Simulation summary

Within HSE06, NiSb2 (#205) is found to have a computed energy gap of 0.00 eV.
Within HSE06, Mg2Ge3O8 (#12) is found to have a computed energy gap of 5.38 eV.
Within r2SCAN, Cu2SiTe3(010) (#9) (12.5-Å-thick slab) (remark: doubtful: so small a gap may close between the k-points) is found to have a computed energy gap of 0.07 eV.
Within HSE06, the (101) surface of ZrMoN (P4/nmm) (11.8 Å film) is found to have a computed energy gap of 0.00 eV.
A (110) slab of MgNbCo2 (~9 Å thick, outermost Co replaced by Rh) was studied in HSE06, where its computed energy gap equals 0.00 eV.
A free-standing 2D crystal of Sc3CF3 (#148) (1L) was studied in r2SCAN+D3(BJ)-ATM, where its computed energy gap equals 0.00 eV.
Within HSE06, SrMg2AuGa (#107) is found to have a computed energy gap of 0.00 eV.
B1 PuSb(001) (12.3-Å-thick slab) was studied in HSEsol, where its computed energy gap equals 0.00 eV.